PdPtGeSi (P4mm) by SevenNet-l3i5 (machine-learned potential) (remark: doubtful: it relaxed to a cell whose proportions differ from the given one's by over 8%) → formation energy -0.4 eV per atom
Sb4S4BrI3 (Pm), -0.5% uniaxial strain along [001] by PET-OMat-S+D3(BJ) (machine-learned potential) → volume per atom 28 A^3/atom